Computed values

Task: estimate the PW91 result for tetragonal ordered Hf0.5Ti0.5N (P4/mmm, no. 123).
Answer: density of electronic states g(E) within roughly 0.2 eV on either side of the Fermi level 0.419 states/eV per atom and Fermi velocity averaged over the Fermi surface 7.203 10⁵ m/s

Task: estimate the GGA-PBE result for CsCl-type CoSi (Pm-3m, no. 221) ((111) biaxial strain, ε = +3.6%).
Answer: density of electronic states g(E) within roughly 0.2 eV on either side of the Fermi level 0.830 states/eV per atom, Fermi velocity averaged over the Fermi surface 2.420 10⁵ m/s, spin polarization near the Fermi level -58.77 %, max. atomic spin moment ms 0.620 μB, strain energy 23.52 meV atom⁻¹ and mean biaxial stress (tension positive) 9.707 GPa

Task: estimate the vdW-DF-cx result for monoclinic ordered PtPdGe0.5Si1.5 (Pm, no. 6) ((001) biaxial strain, ε = -0.8%).
Answer: density of electronic states g(E) within roughly 0.2 eV on either side of the Fermi level 0.280 states/eV per atom

Task: estimate the GGA-PBEsol result for tetragonal Ag4VO4 (I-4, no. 82) (remark: doubtful).
Answer: density of electronic states g(E) within roughly 0.2 eV on either side of the Fermi level 0.225 states/eV per atom